First-principles data

## ordered Rb₀.₅K₀.₅CaP in P4mm
HSE06 hybrid DFT results
conduction-band effective mass: 0.28 m₀

## K2ZrWO6 in Fm-3m
DFT (PBEsol) results
remark: doubtful
conduction-band effective mass: 0.44 m₀